First-principles data

* Ga3N4Y in Pmn2_1, No. 31: r²SCAN theoretical Eg^dir 2.34 eV
* Al2Br8Fe in C2/m, No. 12: r2SCAN+U+rVV10 enthalpy of formation -1.13 eV per atom